Calculated properties

According to TASK, the PdAg3(1 0 0) surface (Pmmn, no. 59) (11.6 Å thick) has a work function of 4.1 eV.
According to vdW-DF-C09, a sheet of ScCl (R-3m) (1 layer) has a work function of 4.5 eV.
According to r²SCAN+SOC, the Ti4InGeC2(11-20) surface (P-6m2, no. 187) (7.7 Å thick) has a work function of 3.4 eV.
At the HSE12 level, the TaNbN(0 1 0) surface (P21/m, no. 11) (9.3 Å thick) shows a work function of 3.5 eV.
At the HSE06 level, the BaPdGa(0 0 1) surface (P213, no. 198) (10.2 Å thick) shows a work function of 2.8 eV.
At the rMS-RPBEl level, the (10-10) surface of Mg5Bi (P-62m) (19.2 Å film) shows a work function of 3.3 eV.
At the r²SCAN+SOC level, the Ca3Ag2Zn(1 0 1) surface (P4/mmm, no. 123) (3.4 Å thick) shows a work function of 3.0 eV.
At the BEEF-vdW level, the Sc3RuCo2Sn3(10-10) surface (P-62m, no. 189) (19.2 Å thick) shows a work function of 4.2 eV.